HSE06 predicts that Li_Cu in L12 PdCu3 (doped with 8.33% lithium) has an average DOS within approximately ±0.4 eV of the Fermi level of 0.217 states/eV per atom.
MACE-MPA-0 (machine-learned potential) gives the (110) facet of NbPt3Al2 [P4/mmm, no. 123] (8.0-Å-thick slab) a surface formation energy of 1.46 J/m^2.